1. Y3Pt2AgIn3 [P-62m], (10-10) surface, 20.0 Å film: DFT-PBEsol work function 3.52 eV
2. MgNi4As2 [P42/mnm], (001) surface, 9.1 Å film: DFT-PBEsol work function 4.67 eV
3. Mg2Co3Ga [P63/mmc], (10-10) facet, 12.6-Å-thick slab: DFT-PBEsol work function 3.89 eV
4. Sr3Cr2O8 [C2], (100) surface, 12.9 Å film: DFT-HSE06 (remark: doubtful: the run may have ended in a false, metastable or unconverged electronic or spin state) work function 4.38 eV
5. Pt2Te [P63/mmc], (11-20) facet, 7.8-Å-thick slab: DFT-PBEsol work function 5.00 eV
6. PtCu3 [I4/mmm], (1 0 0) facet, 5.6-Å-thick slab: DFT-HSE06 work function 4.70 eV
7. ScZrRuAg [P4mm], (110) surface, 9.0 Å film: DFT (LDA) work function 4.13 eV
8. Pt2Al [Pnma], (100) surface, 10.8 Å film: DFT-r2SCAN work function 4.68 eV
9. Ag7In3 [C2/m], (1 1 0) facet, 8.1-Å-thick slab: DFT-HSE06 work function 4.17 eV
10. TiPtGa [P63/mmc], (11-20) facet, 8.7-Å-thick slab: HSEsol work function 4.92 eV
11. MgCu3Zn2 [P63/mmc], (10-10) facet, 3.6-Å-thick slab: WC work function 3.73 eV
12. Pt2Ni3Al5 [P4/mmm], (101) surface, 5.8 Å film: DFT-r2SCAN work function 4.19 eV
13. MnRhP [Pnma], (010) surface, 7.2 Å film: DFT-r2SCAN work function 4.52 eV
14. BaPtPdIn2 [P4/nmm], (1 0 0) facet, 7.1-Å-thick slab: r²SCAN+SOC (remark: doubtful: the cells may differ in a second way, such as a distortion that only some of them made, so their differences needn't come from the stated change) work function 3.54 eV
15. NiCo2Ge2 [P-6m2], (11-20) facet, 5.8-Å-thick slab: DFT-PBEsol (remark: not the ground state) work function 4.89 eV
16. MoIr [P4/mmm], (1 1 0) facet, 5.8-Å-thick slab: DFT-PBEsol work function 4.77 eV
17. AgAl [P21/m], (001) surface, 19.9 Å film: HSEsol (remark: doubtful) work function 4.51 eV
18. Cu3InSe4 [I-42m], (100) surface, 8.4 Å film: DFT-r2SCAN work function 5.17 eV
19. TiTaWAl, (110)-oriented film, thickness ~12 Å, Ga replacing the outermost Al atoms: SOGGA work function 4.81 eV
20. Sc2Mo2C3 [C2/m], (0 0 1) facet, 5.2-Å-thick slab: TASK work function 4.07 eV
21. IrRh2In4 [R-3m], (10-11) facet, 11.5-Å-thick slab: optB88-vdW work function 4.17 eV
22. MnCoSn4, (100)-oriented film, thickness ~10 Å, Al replacing the outermost Sn atoms: DFT-HSE06 (remark: doubtful) work function 3.86 eV
23. Pd2Au4In3, (001)-oriented film, ~8 Å thick, indexed on the ordered crystal's axes, outermost In replaced by Sn: BEEF-vdW work function 4.76 eV
24. Zr2IrP [P21/m], (0 0 1) facet, 21.2-Å-thick slab: DFT-PBEsol work function 2.49 eV
25. Mg2NiGa3 [Cmcm], (0 1 0) facet, 4.2-Å-thick slab: DFT-HSE06 work function 3.89 eV
26. Ta4Mo5 [I4/mmm], (1 1 0) facet, 6.8-Å-thick slab: DFT-r2SCAN work function 4.75 eV
27. Au6Ag2In [C2/m], (010) surface, 8.3 Å film: DFT-HSE06 work function 4.67 eV
28. YGa3Al2 [P-3m1], (11-20) facet, 6.8-Å-thick slab: DFT-r2SCAN work function 3.89 eV
29. SbVS4 [C2/m], 2D slab, layer count 1: rVV10 work function 5.90 eV
30. HfZrAuAg [P4mm], (1 1 0) facet, 12.2-Å-thick slab: DFT-r2SCAN work function 4.28 eV
31. Hf2Se3 [C2/c], (010) surface, 22.3 Å film: DFT-r2SCAN work function 3.95 eV
32. TaAu, (101) film, about 12 Å thick ({111} on the underlying cubic axes), with V for the outermost Ta: DFT-PBEsol work function 4.64 eV